First-principles data

vanadium molybdenum carbide (V3MoC4) in P4/mmm; LDA; calculated band-gap energy 0.00 eV
V-Mn-Al compound VMnAl2 in P4/mmm; r2SCAN; calculated band-gap energy 0.00 eV
Ti-Mo compound Ti4Mo3 in Cm, at 10 GPa; r2SCAN+D3(BJ); calculated band-gap energy 0.00 eV
BaPbAl4S8 in P422, -3% biaxial strain in the (100) plane; HSE06; calculated band-gap energy 3.96 eV
Eu-Mg-Zn-Al compound Eu2MgZnAl6 in C222, -1.5% biaxial strain in the (100) plane; HISS; calculated band-gap energy 0.00 eV
MnCo2Sn in Fm-3m, +0.5% biaxial strain in the (111) plane; PBEsol+DMFT; calculated band-gap energy 0.00 eV
tetragonal PtS, +1.5% biaxial strain in the (001) plane, other dimensions held; HSE06@PBE; calculated band-gap energy 1.50 eV; vs measured: unstrained PtS (tetragonal, B17, P42/mmc): optical gap = 0.8 eV (polycrystal)
P4SO6 in P21/c; RS-DDH; calculated band-gap energy 5.96 eV